With DFT-PBE, we obtain for Cr₄NbN₅ (Immm, No. 71) (in the Ti₄NbN₅ lattice) a net moment of 1.04 μB per atom.